When BaZn2AlGe(100) surface (I4mm) (13.3 Å slab) is calculated with BLYP, the work function is 2.96 eV. We ran rVV10 on a sheet of FePd2O6 (P-31m) (2 layers) (remark: doubtful) and found that its work function is 7.12 eV. We ran GAM on BaZn2Al(11-20) surface (R-3m) (6.6 Å slab) and found that its work function is 3.17 eV. When a (110) surface slab of Sc2PtPd (~9 Å thick, outermost Pd replaced by Ru) is calculated with LDA, the work function is 4.16 eV. We ran HSE03 on ordered Zr0.8Ti0.2N(110) surface (I4/m) (10.0 Å slab) and found that its work function is 2.19 eV. When TiAu3Zn2(110) surface (P4/mmm) (10.8 Å slab) is calculated with WC, the work function is 4.49 eV. When V6Mo2Mn(010) surface (C2/m) (6.4 Å slab) is calculated with r²SCAN+rVV10, the work function is 4.98 eV. We ran HSE06 on the (110) surface of Mg4La5Al (P4/mmm) (5.5 Å film) and found that its work function is 2.92 eV. When TaVN(11-20) surface (P3m1) (4.5 Å slab) is calculated with optPBE-vdW, the work function is 3.89 eV. When Ti2Bi(100) surface (I4/mmm) (6.1 Å slab) is calculated with PBEsol, the work function is 4.08 eV. We ran PBEsol on ordered Ti2Ge0.5Si0.5(101) surface (P4/mcc) (5.8 Å slab) and found that its work function is 3.68 eV. We ran TASK on LiTaCoAl(110) surface (F-43m) (8.3 Å slab) and found that its work function is 3.11 eV.